| Formula | Symmetry | System | Method | Shortest Ir–Si bond length, q = +1 [angstrom] | off-center displacement of Ir (charge state +1) [angstrom] | Shortest Ir–Si bond length, q = 0 [angstrom] | off-center displacement of Ir (charge state 0) [angstrom] | Shortest Ir–Si bond length, q = -1 [angstrom] | off-center displacement of Ir (charge state -1) [angstrom] |
|---|---|---|---|---|---|---|---|---|---|
| zinc-blende GeSi | F-43m | Ir on Ge's site | DD-RSH-CAM | 2.32 | 0.06 | 2.29 | 0.09 | 2.26 | 0.25 |
| ordered Ge0.25Si0.75 | P-4m2 | Ir on the Si site, an ordered alloy, on the 1c site with 4 Si neighbours at a mean 2.36 Å | DD-RSH-CAM | 2.30 | 0.06 | 2.30 | 0.09 | 2.27 | 0.25 |